Calculated properties

Compound, System, Functional, Remark, Minimum phosphorus–carbon separation r_min [angstrom], Bond-stretching force constant k between P and its nearest C neighbor [eV/Å²], P–Si distance to the 2 nearest Si neighbors [angstrom], Stretching force constant between phosphorus and each of its 2 nearest silicon atoms [eV/Å²], d(P–Si) for the 3rd nearest Si atom [angstrom], Spring constant for stretching between phosphorus and the 3rd closest silicon atom [eV/Å²]
3C-SiC, "P interstitial, charge state +1", PBEsol, "from a small supercell, whose images affect the defect strongly", 1.82, 8.5, 2.14, 14.8, 2.26, 7.1